Computed values

With HSE06, we obtain for LaAuZn2Si (Imm2) an average DOS within approximately ±0.2 eV of the Fermi level of 0.278 states/eV per atom.

Calculations on cubic MgAuSb (F-43m) with r2SCAN+D3(BJ) yield an average DOS within approximately ±0.2 eV of the Fermi level of 0.135 states/eV per atom.

With PBEsol, we obtain for orthorhombic Ti2MoN3 (Immm) (under 12 GPa) an average DOS within approximately ±0.2 eV of the Fermi level of 0.431 states/eV per atom.

Calculations on rhombohedral VWZr2C4 (R-3m) with r²SCAN yield an average DOS within approximately ±0.2 eV of the Fermi level of 0.377 states/eV per atom.

With rVV10, we obtain for NiPtSi2 (Pmc21) an average DOS within approximately ±0.2 eV of the Fermi level of 0.263 states/eV per atom.

With vdW-DF2, we obtain for monoclinic V4CuAgGa2 (Pm) an average DOS within approximately ±0.2 eV of the Fermi level of 0.687 states/eV per atom.

With LAK, we obtain for rhombohedral Y2Ga2Se (R-3m) an average DOS within approximately ±0.2 eV of the Fermi level of 0.211 states/eV per atom.

With PBEsol, we obtain for tetragonal BaAuSn3 (I4mm) (-3% equibiaxial strain in (001)) an average DOS within approximately ±0.2 eV of the Fermi level of 0.234 states/eV per atom, a strain energy of 13.44 meV atom⁻¹ and an average in-plane stress (tensile positive) of -2.779 GPa.